First-principles data

compound  symmetry  functional  bandwidth of hyperbolic dispersion [eV]  mean ε2 over 800–2500 nm (interband only, no Drude term)
calcium rhodium platinum germanide Ca2RhPt3Ge4  No. 115  DFT-r2SCAN  0.00  41
Li2Mg8Ni  C2/m  DFT-r2SCAN  0.00  31
HfAg2Zn3  P4/mmm  DFT-r2SCAN  0.00  51
intermetallic Pt2InGa  No. 11  DFT-r2SCAN  0.00  19
vanadium tungsten germanide V12WGe3  No. 47  DFT-r2SCAN  0.00  63
intermetallic Au2InAl  No. 166  DFT-r2SCAN  0.00  48
intermetallic Sr2CaAg4Zn3  No. 115  DFT-r2SCAN  0.00  43
intermetallic SrPdCuGa2  No. 119  DFT-r2SCAN  0.00  31
Ba2Au4Ge3Sb  No. 115  DFT-r2SCAN  0.00  30
calcium lanthanum selenide CaLaSe2  No. 141  r2SCAN+rVV10  0.00  4.6
intermetallic AgZn6Ga  No. 148  DFT-r2SCAN  0.00  73
intermetallic CaCuAu  No. 187  DFT-r2SCAN  0.39  11
intermetallic Sr2Mg3  No. 43  DFT-r2SCAN  0.00  34
barium molybdenum selenide BaMo3Se3  No. 176  DFT-r2SCAN  0.41  3.4
intermetallic Rh4Pb5  No. 69  DFT-r2SCAN  0.00  45
MgZn2-type DyOs2  -  DFT-r2SCAN  0.00  49
Y2Ni2Ag  P4/mbm  DFT-r2SCAN  0.00  40
intermetallic Mg3Pt2Ag  No. 65  DFT-r2SCAN  0.00  37
titanium tantalum germanide TiTa2Ge2  No. 127  DFT-r2SCAN  0.00  43
titanium tin arsenide Ti6Sn2As  No. 189  DFT-r2SCAN  0.00  42
intermetallic Hf3Zr3Sn2  No. 47  DFT-r2SCAN  0.00  45
CaYSc2  P4mm  DFT-r2SCAN  0.00  33
Ca2Ni3AgSb4  P-4m2  DFT-r2SCAN  0.00  32
lithium iron rhodium oxide Li2FeRh3O8  No. 166  r2SCAN+U  0.00  4.5